Task: estimate the GGA-PBEsol result for tantalum(III) nitride in I41md (+0.8% biaxial strain in the (001) plane).
Answer: elastic strain energy 3.369 meV per atom and average in-plane normal stress (+ tensile, − compressive) 6.786 GPa